Calculated properties

Formula & Symmetry & Theory & Computed band-gap energy [eV] \\
\hline
monoclinic La$_{2}$HCl$_{3}$ & C2/m, #12 & hybrid DFT (HSE06) & 0.59 \\
tetragonal Fe$_{5}$Ga$_{2}$Si & I4/mmm, #139 & hybrid DFT (HSE06) & 0.00 \\
tetragonal SrMg$_{9}$Au$_{2}$ & I4$_{1}$/amd, #141 & DFT (r2SCAN) & 0.00 \\
orthorhombic LaCmS$_{3}$ & Pnma, #62 & hybrid DFT (HSE06) & 1.64 \\